Calculated properties

DFT (r2SCAN) run on rhombohedral Y3ScO6 in R-3, rhombohedral, Sb atom occupying a Sc lattice site (Sb_Sc) (site 1 of 2), 1 in every 4 substituted finished: a-axis length = 9.467 Å, lattice parameter c = 11.13 Å, average distance from the dopant site to its 6 nearest neighbors = 2.257 Å, ΔV_atom/V_atom = 2.069 %
hybrid DFT (HSE06) run on monoclinic YCrO4F in C2/m, monoclinic finished: a-axis length = 9.208 Å, cell parameter along the b axis = 7.149 Å, lattice parameter c = 6.629 Å
DFT (r2SCAN) run on cubic Ti6ZnSn in Pm-3, cubic finished: a-axis length = 5.145 Å
DFT (r2SCAN) run on Sr2Ag in Pnma finished: a-axis length = 9.058 Å, cell parameter along the b axis = 4.409 Å, lattice parameter c = 11.54 Å, crystal density = 4.079 g cm⁻³, mean NN distance = 3.322 Å, minimum interatomic distance = 3.305 Å
DFT (r2SCAN) run on orthorhombic ordered Sn0.125Ge0.875Se0.875Te0.125 in Pmm2, orthorhombic finished: a-axis length = 3.936 Å, cell parameter along the b axis = 11.54 Å, lattice parameter c = 8.691 Å
DFT (r2SCAN) run on hexagonal TaVB4 in P6/mmm, hexagonal finished: a-axis length = 3.047 Å, lattice parameter c = 6.306 Å, crystal density = 9.011 g cm⁻³, mean NN distance = 1.960 Å, minimum interatomic distance = 1.759 Å
DFT (r2SCAN) run on hexagonal LiO in P6_3/mmc, hexagonal, Pb atom occupying a Li lattice site (Pb_Li) (site 1 of 2), 1 in every 36 substituted finished: a-axis length = 3.139 Å, lattice parameter c = 7.926 Å, average distance from the dopant site to its 6 nearest neighbors = 2.354 Å, ΔV_atom/V_atom = 6.160 %
rVV10 run on triclinic SeS2 in P1, triclinic, Te atom occupying a Se lattice site (Te_Se) (site 1 of 2), 1 in every 12 substituted finished: a-axis length = 4.424 Å, cell parameter along the b axis = 6.311 Å, lattice parameter c = 6.262 Å, average distance from the dopant site to its 2 nearest neighbors = 2.546 Å, ΔV_atom/V_atom = -0.182 %